We ran r²SCAN on zinc-blende iron mononitride (+1.5% biaxial strain in the (001) plane, other dimensions held) and found that its lowest optical phonon at the zone centre (negative if imaginary) is 627.0 cm⁻¹.

When Sc2GeSiO7 (Cm) (at 8 GPa) is calculated with GGA-PBE, the lowest optical phonon at the zone centre (negative if imaginary) is 111.3 cm⁻¹, the mean electronic relative permittivity is 3.704 and the long-wavelength refractive index (mean over directions) is 1.924.

When W₂S₃Se (P3̄m1, no. 164) is calculated with PBE+D3(BJ), the lowest optical phonon at the zone centre (negative if imaginary) is 19.20 cm⁻¹.

When spinel MnNi₂O₄ is calculated with SevenNet-l3i5 (machine-learned potential) (remark: not the ground state), the lowest optical phonon at the zone centre (negative if imaginary) is 130.4 cm⁻¹.

When Ti₂SiGe (P6̄m2, no. 187) is calculated with GGA-PBEsol, the lowest optical phonon at the zone centre (negative if imaginary) is 179.3 cm⁻¹.

We ran GGA-PBEsol on KLiS2 (P63/mmc) and found that its lowest optical phonon at the zone centre (negative if imaginary) is -76.06 cm⁻¹.

We ran rigid-ion Morse (force field) on tetragonal perovskite barium metatitanate (+3% biaxial strain in the (100) plane, other dimensions held) (remark: doubtful) and found that its lowest optical phonon at the zone centre (negative if imaginary) is 173.5 cm⁻¹.

When PtNiSi (F4̄3m, no. 216) (at 20 GPa) is calculated with GGA-PBE, the lowest optical phonon at the zone centre (negative if imaginary) is 228.6 cm⁻¹.

When Ba₃SnHf₂O₉ (P4/mmm, no. 123) is calculated with r²SCAN, the lowest optical phonon at the zone centre (negative if imaginary) is 73.87 cm⁻¹.

When titanium monoaluminide (TiAl) (P6̄m2, no. 187) (-1.6% biaxial strain in the (11-20) plane) is calculated with PET-OMat-S (machine-learned potential), the lowest optical phonon at the zone centre (negative if imaginary) is 165.1 cm⁻¹.

We ran GGA-PBE on Ti₂MnRu (P4/mmm, no. 123) and found that its lowest optical phonon at the zone centre (negative if imaginary) is 162.1 cm⁻¹.

When HfTiB₄ (P6/mmm, no. 191) (+3.6% uniaxial strain along [0001]) is calculated with GGA-PBEsol, the lowest optical phonon at the zone centre (negative if imaginary) is 213.0 cm⁻¹.

We ran GGA-PBEsol on MgHg2S2Se (P3m1) and found that its lowest optical phonon at the zone centre (negative if imaginary) is 23.50 cm⁻¹.

We ran MACE-MPA-0+D3(BJ) (machine-learned potential) on BaBrI (F4̄3m, no. 216) and found that its lowest optical phonon at the zone centre (negative if imaginary) is 82.80 cm⁻¹.

When dimagnesium silicate (Mg₂SiO₄) (P3̄m1, no. 164) (+3% biaxial strain in the (10-10) plane, other dimensions held) is calculated with PET-OMat-S+D3(BJ) (machine-learned potential), the lowest optical phonon at the zone centre (negative if imaginary) is 138.7 cm⁻¹.

When CdZn2Te3 (I-4m2) (+1.5% shear strain between [001] and [110]) is calculated with PET-MAD-S 1.6 (machine-learned potential), the lowest optical phonon at the zone centre (negative if imaginary) is 42.75 cm⁻¹.

When ReSTe (R3m, no. 160) is calculated with rVV10, the lowest optical phonon at the zone centre (negative if imaginary) is 105.2 cm⁻¹.

When LiScS₂ (R3̄m, no. 166) (-3% biaxial strain in the (0001) plane) is calculated with GGA-PBE, the lowest optical phonon at the zone centre (negative if imaginary) is 194.8 cm⁻¹.

We ran SevenNet-l3i5 (machine-learned potential) on Ge2CO6 (C222) and found that its lowest optical phonon at the zone centre (negative if imaginary) is -146.3 cm⁻¹.

We ran MACE-MPA-0 (machine-learned potential) on Ge₅S₄Se (Immm, no. 71) and found that its lowest optical phonon at the zone centre (negative if imaginary) is -93.57 cm⁻¹.

When a sheet of SnS2 (+3% biaxial strain in its plane) is calculated with GGA-PBE, the lowest optical phonon at the zone centre (negative if imaginary) is 177.7 cm⁻¹.

We ran GGA-PBEsol on SnBeSe₂ (R3̄m, no. 166) and found that its lowest optical phonon at the zone centre (negative if imaginary) is -103.0 cm⁻¹.

When BaAlSiH (P3m1, no. 156) is calculated with PET-OMat-S (machine-learned potential), the lowest optical phonon at the zone centre (negative if imaginary) is 141.4 cm⁻¹.

When Fe4Co3Pd (Im-3m) is calculated with PET-OMat-S (machine-learned potential), the lowest optical phonon at the zone centre (negative if imaginary) is -40.18 cm⁻¹.

When PbCdS₂O₆ (Pm, no. 6) is calculated with MACE-MPA-0 (machine-learned potential), the lowest optical phonon at the zone centre (negative if imaginary) is -76.19 cm⁻¹.

When GaNbC₂ (R3m, no. 160) is calculated with MACE-MPA-0 (machine-learned potential), the lowest optical phonon at the zone centre (negative if imaginary) is 77.44 cm⁻¹.

We ran MACE-MPA-0 (machine-learned potential) on lanthanum lutetium oxide (LaLuO₃) (P3m1, no. 156) and found that its lowest optical phonon at the zone centre (negative if imaginary) is 81.33 cm⁻¹.

We ran PET-OMAD-S (machine-learned potential) on K₂CdSiSe₄ (I4̄, no. 82) (+1% uniaxial strain along [110]) and found that its lowest optical phonon at the zone centre (negative if imaginary) is 25.24 cm⁻¹.

Experiment gives unstrained CsCl (Pm-3m) an electronic permittivity of 2.6 (table mostly at 300 K). Experiment gives unstrained CsCl (cubic, Pm-3m) a refractive index of 1.606 (single crystal, at 10000 nm, 298 K). We ran GGA-PBEsol on B2 caesium chloride (-1% biaxial strain in the (111) plane) and found that its lowest optical phonon at the zone centre (negative if imaginary) is 89.05 cm⁻¹, its mean electronic relative permittivity is 3.007, its long-wavelength refractive index (mean over directions) is 1.734 and its birefringence (extraordinary less ordinary index) is -0.006.

When LaYN₂ (P4/mmm, no. 123) is calculated with AM05 (remark: doubtful: differences from other cells or methods may come from unequal k-meshes, smearings or other settings), the lowest optical phonon at the zone centre (negative if imaginary) is -346.3 cm⁻¹.

We ran GGA-PBE on CsReS4 (I41/amd) and found that its lowest optical phonon at the zone centre (negative if imaginary) is -25.84 cm⁻¹.

We ran PET-OMat-S (machine-learned potential) on Zr₃MoSi₄ (Pm, no. 6) and found that its lowest optical phonon at the zone centre (negative if imaginary) is 139.0 cm⁻¹.